Simulation summary

molybdenum (Mo) (Im-3m, no. 229), ordered alloy with Pd substituting for 1 of 16 Mo atoms, neutral Mo15Pd supercell, space group Pm-3m, uniaxial tension along [100], transverse stresses relaxed by r²SCAN -> length of the most stretched Mo–Mo bond at 11.2% tensile strain 3.619 angstrom, length of the most stretched Mo–Mo bond at 12.5% tensile strain 3.670 angstrom, length of the most stretched Mo–Mo bond at 15% tensile strain 3.770 angstrom